compound & symmetry & case & theory & result \\
\hline
GaAg₂Sr & R3̄m & +1.6% strain along the [11̄00] axis, no transverse cell relaxation & DFT (r2SCAN) & softest optical mode frequency at q = 0 (negative if unstable) 40.86 cm⁻¹ \\
CoPd₂Cs₂S₄ & Fmmm & - & r2SCAN0 & computed E_gap 2.9 eV \\
Sn₂Pb₂SSe₃ & Pmm2 & - & MACE-MPA-0 (machine-learned potential) & E_f -0.5 eV/atom \\
CaTe & P6₃/mmc & +1.5% strain along the [11̄00] axis, no transverse cell relaxation & DFT (r2SCAN) & average distance from each atom to its closest neighbor 3.219 Å; minimum first-shell coordination distance d_min of Te 3.219 Å; longest Te–X distance (X = first-shell neighbor) 3.231 Å \\
K₂CsBr₃ & P3̄m1 & - & DFT-PBEsol & direction-averaged hole mass m_h (harmonic mean) 1.396 m0; G_VRH 7.10 GPa; E_VRH 18.24 GPa; elastic stiffness coefficient c11 22.57 GPa; elastic stiffness coefficient c12 7.87 GPa \\
Zr2N2Te & P63/mmc & at 10 GPa & hybrid DFT (HSE06) & near-Fermi-level density of states (DOS, window half-width ≈ 0.2 eV) 0.038 states/eV per atom \\
InAcSe₂ & P2₁/m & with the lattice vectors of AcInTe₂ & DFT-PBEsol & softest optical mode frequency at q = 0 (negative if unstable) 27.56 cm⁻¹; direction-averaged optical dielectric constant 10.21; zero-frequency electronic refractive index (directional average) 3.195 \\
ordered Sc₀.₅In₀.₅N & R3m & biaxially strained by -1.5% in the (0001) plane & PET-MAD-S 1.6+D3(BJ) (machine-learned potential) & V/N 15 Å³ per atom \\
In₄BP₄As & I4̄m2 & under 1 GPa & DFT (r2SCAN) & a 3.946 Å; c 29.25 Å; crystallographic density D_x 4.877 g/cc; average distance from each atom to its closest neighbor 2.425 Å; mean distance d_avg of the 4 nearest atoms from the B site 2.210 Å \\
Al₂Ag₃Sr & P6/mmm & - & hybrid DFT (HSE06) & maximum zone-centre vibrational frequency of the computational cell 278.3 cm⁻¹ \\
GeC & Ama2 & - & AM05 & near-Fermi-level density of states (DOS, window half-width ≈ 0.4 eV) 0.243 states/eV per atom \\
TaZr₃C & Pm3̄m & with the lattice vectors of Ti₃TaC & HISS & near-Fermi-level density of states (DOS, window half-width ≈ 0.2 eV) 0.531 states/eV per atom \\